Simulation summary

In3GaPAs3 in Pmm2, orthorhombic (+1.5% uniaxial strain along [100], other dimensions held) was studied in PBEsol, where its energy difference ΔE with respect to the unstrained lattice equals 1.678 meV atom⁻¹ and its uniaxial stress (tension positive) equals 1.459 GPa.